According to r2SCAN+U, SrCd2MnF8 (I-4) has a computed minimum direct energy gap of 3.18 eV.
At the r²SCAN level, NH4CaCl3 (Pmc2_1) shows a computed minimum direct energy gap of 5.70 eV.
At the r2SCAN+U level, Na4CuPoO6 (C2/c) shows a computed minimum direct energy gap of 1.35 eV and a computed fundamental gap including spin–orbit effects of 1.33 eV.
At the HSE06 level, Cs3NbBr7 (Cm) shows a computed minimum direct energy gap of 1.62 eV.